Calculated properties

- pair of neutral Mg and Cs atoms in vacuum, lowest electronic state found, positive when Cs carries the partial positive charge: scalar-relativistic r2SCAN dipole moment (1.8 Å apart) 6.45 D, dipole moment (2 Å apart) 6.83 D, dipole moment (2.2 Å apart) 7.06 D, dipole moment (2.4 Å apart) 7.20 D, dipole moment (2.6 Å apart) 7.35 D, dipole moment (2.8 Å apart) 7.58 D
- pair of neutral Cd and W atoms in vacuum, lowest electronic state found, positive when W carries the partial positive charge: scalar-relativistic r2SCAN dipole moment (2.6 Å apart) 0.30 D
- gaseous Ti2(C6H15NSi)2(NMe2)4 (C6H15NSi has SMILES CC(C)(C)[Si](C)(C)[N-2]), from the crystal with space group P21/c, 2 formula units per primitive cell: rev-vdW-DF2 dipole moment 0.00 D, lowest harmonic wavenumber 13 cm-1, mean Ti-N bond length 1.924 Å, mean bridged Ti-Ti distance 2.804 Å
- pair of neutral Si and Pb atoms in vacuum, lowest electronic state found, positive when Pb carries the partial positive charge: scalar-relativistic r2SCAN dipole moment (2 Å apart) 0.82 D, dipole moment (2.2 Å apart) 1.05 D
- gaseous SnHI2, name: hydridodiiodotin: ωB97M-V without VV10//ωB97X-D3(BJ) dipole moment 1.64 D
- gaseous ZrCl3(OSiMe3): PBE0-D3(BJ) dipole moment 3.60 D, HOMO energy -8.73 eV, calculated HOMO-LUMO gap 6.89 eV, zero-point energy 312.0 kJ/mol, standard entropy at 298 K 531 J/(mol K), harmonic wavenumber of the strongest infrared band 980 cm-1
- gaseous CFClBr, name: bromochlorofluoromethyl radical: ωB97M-V without VV10//ωB97X-D3(BJ) dipole moment 0.54 D
- gaseous GeH2(OMe2), name: (dimethyl ether)dihydridogermanium: ωB97M-V without VV10//ωB97X-D3(BJ) dipole moment 3.91 D
- pair of neutral Ge and Ba atoms in vacuum, lowest electronic state found, positive when Ba carries the partial positive charge: scalar-relativistic r2SCAN dipole moment (1.3 Å apart) 5.17 D, dipole moment (1.4 Å apart) 5.46 D, dipole moment (1.5 Å apart) 5.73 D, dipole moment (1.6 Å apart) 5.97 D, dipole moment (1.8 Å apart) 6.42 D, dipole moment (2 Å apart) 6.95 D
- gaseous In(SiMe3)Cl2, name: dichloro(trimethylsilyl)indium: ωB97M-V without VV10//ωB97X-D3(BJ) dipole moment 5.88 D
- gaseous ZnH(iPr), name: hydrido(isopropyl)zinc: ωB97M-V without VV10//ωB97X-D3(BJ) dipole moment 0.54 D
- pair of neutral Sr and Ta atoms in vacuum, lowest electronic state found, positive when Ta carries the partial positive charge: scalar-relativistic r2SCAN dipole moment (0.35 Å apart) -2.23 D, dipole moment (0.4 Å apart) -0.26 D, dipole moment (0.45 Å apart) 2.20 D, dipole moment (0.5 Å apart) -1.60 D, dipole moment (0.6 Å apart) -2.35 D, dipole moment (0.7 Å apart) -2.03 D
- gaseous CuMe: PBE0-D3(BJ) dipole moment 1.86 D, HOMO energy -6.29 eV, calculated HOMO-LUMO gap 4.52 eV, zero-point energy 91.1 kJ/mol, standard entropy at 298 K 245 J/(mol K), harmonic wavenumber of the strongest infrared band 673 cm-1
- gaseous AlMe(nPr), name: methyl(propyl)aluminium: ωB97M-V without VV10//ωB97X-D3(BJ) dipole moment 0.54 D
- gaseous MoO(CH3)Cl3: ωB97X-D3(BJ) dipole moment 1.46 D
- gaseous Mo(iBu)F5: PBE0-D3(BJ) dipole moment 3.97 D, HOMO energy -8.68 eV, calculated HOMO-LUMO gap 4.28 eV, zero-point energy 354.5 kJ/mol, standard entropy at 298 K 457 J/(mol K), harmonic wavenumber of the strongest infrared band 701 cm-1
- gaseous CoOF2, name: difluorooxocobalt: ωB97M-V without VV10//ωB97X-D3(BJ) dipole moment 0.49 D
- gaseous TeCl(hmds), hmds: bis(trimethylsilyl)amido: PBE0-D3(BJ) dipole moment 2.39 D, HOMO energy -6.04 eV, calculated HOMO-LUMO gap 4.08 eV, zero-point energy 604.1 kJ/mol, standard entropy at 298 K 591 J/(mol K), harmonic wavenumber of the strongest infrared band 917 cm-1
- an isolated pair of neutral Mg and Sr atoms, lowest electronic state found, positive if the Sr end is positive: scalar-relativistic r2SCAN dipole moment (1.8 Å apart) 5.72 D, dipole moment (2 Å apart) 6.13 D, dipole moment (2.2 Å apart) 6.53 D, dipole moment (2.4 Å apart) 1.81 D, dipole moment (2.6 Å apart) 2.15 D, dipole moment (2.8 Å apart) 2.53 D
- gaseous RuH2, name: ruthenium dihydride: ωB97M-V without VV10//ωB97X-D3(BJ) dipole moment 3.13 D
- pair of neutral S and In atoms in vacuum, lowest electronic state found, positive when In carries the partial positive charge: scalar-relativistic r2SCAN dipole moment (0.25 Å apart) -0.69 D, dipole moment (0.3 Å apart) -1.62 D, dipole moment (0.35 Å apart) -2.11 D, dipole moment (0.4 Å apart) -2.48 D, dipole moment (0.5 Å apart) -2.13 D, dipole moment (0.6 Å apart) -1.14 D
- gaseous [LiH]2, name: lithium hydride dimer: ωB97M-V without VV10//ωB97X-D3(BJ) dipole moment 0.02 D
- pair of neutral In and Ba atoms in vacuum, lowest electronic state found, positive when Ba carries the partial positive charge: scalar-relativistic r2SCAN dipole moment (0.8 Å apart) -1.23 D, dipole moment (0.9 Å apart) 0.58 D, dipole moment (1 Å apart) 2.37 D, dipole moment (1.1 Å apart) 4.08 D, dipole moment (1.2 Å apart) 5.39 D, dipole moment (1.3 Å apart) 6.33 D
- gaseous CO: PBE0-D3(BJ) dipole moment 0.12 D, HOMO energy -10.72 eV, calculated HOMO-LUMO gap 10.01 eV, zero-point energy 13.4 kJ/mol, standard entropy at 298 K 198 J/(mol K)
- gaseous IrH2(C2H4)(acac), acac: acetylacetonate: ωB97X-D3(BJ) dipole moment 2.76 D
- gaseous BF2I, name: difluoroiodoborane: ωB97M-V without VV10//ωB97X-D3(BJ) dipole moment 0.45 D
- gaseous CuH(vtms), name: hydrido(vinyltrimethylsilane)copper: ωB97M-V without VV10//ωB97X-D3(BJ) dipole moment 4.41 D
- gaseous Ni(SiH3)(acac), acac: acetylacetonate: ωB97X-D3(BJ) dipole moment 4.27 D
- gaseous NbF5: PBE0-D3(BJ) dipole moment 0.01 D, HOMO energy -12.27 eV, calculated HOMO-LUMO gap 8.92 eV, zero-point energy 29.9 kJ/mol, standard entropy at 298 K 344 J/(mol K)
- pair of neutral Al and V atoms in vacuum, lowest electronic state found, positive when V carries the partial positive charge: scalar-relativistic r2SCAN dipole moment (1 Å apart) 2.55 D, dipole moment (1.1 Å apart) 2.55 D, dipole moment (1.2 Å apart) 2.81 D, dipole moment (1.3 Å apart) 3.59 D, dipole moment (1.4 Å apart) 3.75 D, dipole moment (1.5 Å apart) 3.55 D
- gaseous RhHCpCl(CO): ωB97X-D3(BJ) dipole moment 5.66 D
- gaseous MoO2HCl: PBE0-D3(BJ) dipole moment 1.52 D, HOMO energy -9.89 eV, calculated HOMO-LUMO gap 6.08 eV, zero-point energy 38.8 kJ/mol, standard entropy at 298 K 315 J/(mol K), harmonic wavenumber of the strongest infrared band 1037 cm-1